DFT results

With r2SCAN, we obtain for Hf3MoW2N6 (R32) (remark: doubtful: the cell and its end members may not have kept one structure) an energy of mixing from HfWN2 and HfMoN2 in the P-6m2 structure of -7.263 meV/atom.